When the A step (close-packed, with a square microfacet) on the (111) surface of NiSi2 (fluorite structure, unreconstructed, terrace ending in a whole Si-Ni-Si layer, one layer high, from the vicinal (113) surface with terraces 5.5 Å wide, second lowest-energy edge termination in PBEsol at midway chemical potentials, whose least coordinated atom is Si with 5 neighbours, with 1 more Si atom per period than the crystal and its terraces would have, for the Ni atom with 7 neighbours within 2.80 Å) is calculated with GGA-PBEsol, the outward displacement from the bulk site (normal to the vicinal surface) is -0.09 Å, the mean change in its bond lengths from the bulk is -0.4 % and the centre of its occupied d states (relative to the Fermi level) is -3.11 eV.